* MoAlOCl4 (space group C2/m): rVV10 (remark: doubtful) net magnetic moment 0.0 μB per atom
* ordered Cs0.5Rb1.5KTlTe2 (space group Pm, No. 6): HSE formation energy -0.9 eV per atom
* Cu3Au2Sn (space group C2/m, No. 12): PET-OMAD-S (machine-learned potential) formation energy 0.0 eV per atom
* Al4BSb5 (space group R3m, No. 160): SCAN+rVV10 theoretical band gap 0.0 eV
* LaCuSb (space group P6_3/mmc, No. 194): optB88-vdW formation energy -0.8 eV per atom
* ordered Cd0.75Zn0.25Se0.75Te0.25 (space group Cm, No. 8), at a pressure of 4.5 GPa: HSE lattice constant a 15.70 Å, lattice constant b 4.210 Å, lattice constant c 7.324 Å, density 5.945 g/cm³, mean distance to the nearest neighbour 2.533 Å, shortest distance from Se to its first shell of neighbours 2.435 Å
* Hg2Mg4SeTe5 (space group P3m1, No. 156): HSE theoretical band gap 0.7 eV
* ordered Sn0.5Ge0.5O (space group P4mm, No. 99), -4.5% biaxial (001) strain at constant perpendicular cell length: DFT-LDA lowest optical phonon at the zone centre (negative if imaginary) 137.1 cm⁻¹
* CsNaLiP (space group R3m, No. 160): B3PW91 theoretical smallest direct gap 1.177 eV
* dicobalt silicide (space group Fm-3m, No. 225): r²SCAN+rVV10 net magnetic moment 0.3 μB per atom
* Sr2Mg2Pt2Si3Ge (space group C2): r²SCAN lowest optical phonon at the zone centre (negative if imaginary) 71.34 cm⁻¹
* SrLi2Te2 (space group I4/mmm, No. 139): GGA-PBEsol (remark: without LO-TO splitting) highest zone-center phonon frequency 356 cm⁻¹